Computed values

* HfZrSnS₆ [Cm, no. 8], -1% (001) biaxial strain: rVV10 lowest optical phonon frequency at Γ (imaginary shown as negative) 47.71 cm-1
* ThOsH₆ [R-3m, no. 166], +1% (10-10) biaxial strain: DFT (PBEsol) lowest optical phonon frequency at Γ (imaginary shown as negative) 66.71 cm-1, direction-averaged optical dielectric constant 9.682, n_∞ (orientational average) 3.112
* Y₃Bi₅O₄ [C2, no. 5]: DFT (r2SCAN) lowest optical phonon frequency at Γ (imaginary shown as negative) -121.9 cm-1
* YRh₂GeAs [I4mm, no. 107]: MACE-MPA-0 (machine-learned potential) lowest optical phonon frequency at Γ (imaginary shown as negative) 96.67 cm-1
* Zn8SeTe7 [P-42m]: DFT (PBEsol) lowest optical phonon frequency at Γ (imaginary shown as negative) 47.36 cm-1
* NiCoO₂ [R-3m, no. 166], using the PtCoO₂ cell parameters: DFT (r2SCAN) lowest optical phonon frequency at Γ (imaginary shown as negative) 163.0 cm-1
* Sb4AlN5 [R3m], on the lattice of In4AlN5: DFT (r2SCAN) lowest optical phonon frequency at Γ (imaginary shown as negative) -39.71 cm-1
* orthorhombic CuGeO3 [Pmma], +1% biaxial strain in the (001) plane: r²SCAN+D3(BJ) (remark: not the ground state; doubtful) lowest optical phonon frequency at Γ (imaginary shown as negative) 51.50 cm-1
* InTe (indium monotelluride) [Fm-3m, no. 225], +2.4% (111) biaxial strain: DFT (r2SCAN) lowest optical phonon frequency at Γ (imaginary shown as negative) 71.72 cm-1
* FeAu₃ [I4/mmm, no. 139]: DFT (r2SCAN) lowest optical phonon frequency at Γ (imaginary shown as negative) 74.50 cm-1
* AgIrS₂ [P-3m1, no. 164]: rev-vdW-DF2 lowest optical phonon frequency at Γ (imaginary shown as negative) 14.91 cm-1
* Cu2CdSnTe4 [I-42m], +1.6% uniaxial strain along [001], other dimensions held: MACE-MPA-0 (machine-learned potential) lowest optical phonon frequency at Γ (imaginary shown as negative) 45.82 cm-1
* HfPdGe [P-6m2, no. 187]: DFT (PBEsol) lowest optical phonon frequency at Γ (imaginary shown as negative) 98.24 cm-1, 300 K lattice-scattering resistivity in the basal plane 36.79 μΩ-cm, e-ph resistivity at 300 K (I ∥ c) 15.43 μΩ-cm, λ_e-ph 0.423, electron mean free path (EMFP) at 300 K 7.348 nm
* Na2PbSnCl6 [R3]: PET-MAD-S 1.6 (machine-learned potential) lowest optical phonon frequency at Γ (imaginary shown as negative) 51.68 cm-1
* SrPt₃Si₂ [P6/mmm, no. 191]: PET-MAD-S 1.6 (machine-learned potential) lowest optical phonon frequency at Γ (imaginary shown as negative) 43.53 cm-1
* L12 TiIr3 [Pm-3m], -1% biaxial strain in the (111) plane: hybrid DFT (HSE06) lowest optical phonon frequency at Γ (imaginary shown as negative) 136.9 cm-1
* MgZnPb2As4 [I-4], -1.2% uniaxial strain along [100]: DFT (PBEsol) lowest optical phonon frequency at Γ (imaginary shown as negative) 42.41 cm-1
* Cs₄BeSb₂ [R-3m, no. 166]: DFT (PBEsol) lowest optical phonon frequency at Γ (imaginary shown as negative) 24.76 cm-1, direction-averaged optical dielectric constant 5.203, n_∞ (orientational average) 2.281
* Nb3MoRu2 [Cmmm], +0.75% biaxial strain in the (001) plane: PET-MAD-S 1.6 (machine-learned potential) lowest optical phonon frequency at Γ (imaginary shown as negative) 111.2 cm-1
* Ni₂AuAg₃ [P4/mmm, no. 123]: HISS (remark: doubtful) lowest optical phonon frequency at Γ (imaginary shown as negative) 49.38 cm-1
* YVB₄ [P6/mmm, no. 191]: DFT (LDA) lowest optical phonon frequency at Γ (imaginary shown as negative) 223.5 cm-1
* ordered Cd₀.₂₅Zn₀.₇₅O [P-4m2, no. 115], uniaxial [001] strain of +1%, laterally clamped: MACE-MPA-0 (machine-learned potential) lowest optical phonon frequency at Γ (imaginary shown as negative) 66.92 cm-1
* CrCuTe4 [P2/m], +3% biaxial strain in the (100) plane: DFT (PBEsol) lowest optical phonon frequency at Γ (imaginary shown as negative) 51.12 cm-1
* Cu₂ZnCl₄ [P-42m, no. 111]: GFN1-xTB (tight binding) lowest optical phonon frequency at Γ (imaginary shown as negative) 64.87 cm-1
* HfAuAl [P6₃/mmc, no. 194]: HSE12 lowest optical phonon frequency at Γ (imaginary shown as negative) -127.9 cm-1
* SrPd2In [P63/mmc], +1% uniaxial strain along [11-20], other dimensions held: PET-OMat-S (machine-learned potential) lowest optical phonon frequency at Γ (imaginary shown as negative) 37.11 cm-1
* TiRhAl₂ [P4mm, no. 99]: DFT (r2SCAN) lowest optical phonon frequency at Γ (imaginary shown as negative) 178.3 cm-1
* Na₄BaSb₂ [R-3m, no. 166]: DFT (r2SCAN) lowest optical phonon frequency at Γ (imaginary shown as negative) 58.42 cm-1, direction-averaged optical dielectric constant 7.851, n_∞ (orientational average) 2.802
* La₂AuSi [Pmmm, no. 47]: MACE-MPA-0 (machine-learned potential) (remark: doubtful: it relaxed to a cell whose proportions differ from the given one's by over 8%) lowest optical phonon frequency at Γ (imaginary shown as negative) 50.39 cm-1
* LaSeO3F [P-1], -1.5% uniaxial strain along [001]: DFT (PBEsol) lowest optical phonon frequency at Γ (imaginary shown as negative) 30.75 cm-1, direction-averaged optical dielectric constant 3.012, n_∞ (orientational average) 1.736
* Rb₄NbO₄ [C2/m, no. 12]: DFT (r2SCAN) lowest optical phonon frequency at Γ (imaginary shown as negative) -192.3 cm-1
* MgNb₂Ir₃ [P4/mmm, no. 123]: HISS lowest optical phonon frequency at Γ (imaginary shown as negative) 76.00 cm-1